MnAl6Ge2 in P-62m / HSE06 / energy of formation 0.13 eV per atom
orthorhombic Sr3Si2SnGe in Imm2 / r²SCAN / energy of formation -0.54 eV per atom
tetragonal YRu2GeSi in I4mm / RPA@r²SCAN (remark: doubtful: it includes the strain energy of another functional's geometry) / energy of formation -0.78 eV per atom
monoclinic barium ruthenium oxide (Ba2Ru3O8) in C2/m / r²SCAN / energy of formation -1.77 eV per atom